Computed values

At the DFT-PBEsol level, AlGaPSb (Pmm2, orthorhombic) (ε_[010] = -3.6%, uniaxial) shows a longest distance from Sb to its first shell of neighbours of 2.608 Å and a mean transverse strain of 0.898 %.